HSE06 on r2SCAN+rVV10 geometries run on CaTiO₃ perovskite, 0% biaxial strain in the (001) film plane, Pnma symmetry (remark: not checked against measurements) finished: calculated band gap Eg = 3.97 eV
RPBE//r2SCAN+rVV10 run on ZrF₄(100) in the β phase, ligand transfer F* + SiHCl(CH3)2 → Cl* + SiHF(CH3)2, which hands Cl to a top Zr atom (originally bonded to 6 F), 1.54 nm² slab cell (remark: not checked against measurements) finished: E_ads before reaction (negative = bound) = 0.31 eV, ΔE_rxn (separated reactants → separated products) = 0.06 eV, ΔE from separated reactants to adsorbed products, prior to desorption = 0.38 eV, product desorption energy = -0.33 eV
r²SCAN run on Al3Sc (space group Pm-3m), Ir on Sc's site (remark: not checked against measurements) finished: dissolution energy of Ir with elemental bulk Ir and Sc as reference states = 1.38 eV
r2SCAN+rVV10 on rescaled rev-vdW-DF2 geometries run on substitutional I impurity at a lattice site 3.8 Å beneath the (100) surface of Ir (remark: the same calculation in rev-vdW-DF2 missed its lab check on pure metals; the real surface reconstructs, unlike this one) finished: I_Ir defect formation energy with chemical potentials fixed by gas-phase HI minus ½ H₂ for I and the elemental solid for Ir = 4.87 eV
r2SCAN + Boltzmann transport with a constant mean free path run on tetragonal ScAu₂ (space group I4/mmm), cell and coordinates from the r²SCAN meta-GGA (remark: not checked against measurements) finished: transverse orbital magnetoresistance Δρ/ρ at Bλ = 100 T nm (averaged over three axes) = 0.41 %, transverse orbital magnetoresistance Δρ/ρ at Bλ = 1000 T nm (averaged over three axes) = 18 %, orbital Δρ∥/ρ0 averaged over three axes at Bℓ = 100 T·nm = 0.23 %, orbital Δρ∥/ρ0 averaged over three axes at Bℓ = 1000 T·nm = 9.6 %
r²SCAN run on InGaZnO₄ in the amorphous state, In atom (bonded to 5 O; 2.78 Å from the defect) at interstitial H (charge -1; as a hydroxyl; nearest metals Ga at 2.3 Å, In at 2.8 Å, In at 2.9 Å, In at 3.2 Å and In at 3.3 Å) (remark: not checked against measurements; a learned potential made the glass; it may ionize in a larger cell; metals trap two of the electrons, and in HSE06 such forms are almost never as stable as charge +1; without the cell's charged background, about 0.2 eV higher per unit of positive charge; with the core hole its sign may differ) finished: In 1s binding energy shift without final-state effects, relative to the In average in the defect-free film = -0.08 eV, initial-state In 1s core-level binding energy shift relative to the same atom in the defect-free structure = 0.12 eV
HSE06 run on baddeleyite-type HfO₂, interstitial Ta atom (Taᵢ), charge +2, spin 1/2, about C1 symmetry, nucleus: O with 3 Hf at 2.11 to 2.32 Å and 1 Ta at 2.19 Å, 2.19 Å from the atom with the most spin (remark: the sign means little, as η is near 1) finished: CQ(¹⁷O) = 2.79 MHz, electric field gradient asymmetry parameter = 0.97
r2SCAN+rVV10 run on SiH2(NEt2)2 adsorbed on Si(100)-(2×1), with one H on each dimer atom, molecularly adsorbed at 0.42 per nm² finished: deformation energy of the substrate = 0.02 eV, adsorbate deformation energy = 0.02 eV, interaction energy of the deformed adsorbate and surface = -0.61 eV, nonlocal vdW term of the adsorption energy = -0.49 eV
RPBE//rev-vdW-DF2 run on Mo(CH3C(CH2)(CH3)N) adsorbed on Si-terminated Mo3Si(110) (remark: the same calculation in rev-vdW-DF2 missed its lab check) finished: formation energy referenced to solid Mo and gas-phase CH₄, NH₃ and H₂ = 5.03 eV
harmonic transition-state theory on rev-vdW-DF2 run on reaction Ru(dmbd)* → Ru* + dmbd* on Ru(10-15), dmbd: 2,3-dimethylbutadiene (remark: this method missed its lab check on barriers) finished: base-10 logarithm of the forward reaction rate constant in s⁻¹ at 200 °C = 8.5, base-10 logarithm of the forward reaction rate constant in s⁻¹ at 300 °C = 9.3, base-10 logarithm of the forward reaction rate constant in s⁻¹ at 400 °C = 9.8, log10 of the reverse rate constant in s⁻¹ at 300 °C, per site at unit coverages = 7.5
r2SCAN on PBEsol geometries run on cubic HfN (space group Fm3̄m), randomly distributed Si_Hf substitutional defects, 24% of Hf sites, equivalent to 12.0 per 100 total lattice sites (remark: the lattice partly rebuilt itself on relaxing; not fully relaxed) finished: N(EF) = 0.24 states/(eV atom)
scalar-relativistic r2SCAN run on pair of neutral O and Zr atoms in vacuum, lowest-energy state found, μ > 0 for Zr(δ+) polarity finished: dipole moment μ at an interatomic distance of 0.45 Å = 1.06 D, dipole moment μ at an interatomic distance of 0.5 Å = 0.97 D, dipole moment μ at an interatomic distance of 0.6 Å = 1.40 D, dipole moment μ at an interatomic distance of 0.7 Å = 0.64 D, dipole moment μ at an interatomic distance of 0.8 Å = -0.10 D, dipole moment μ at an interatomic distance of 0.9 Å = -3.95 D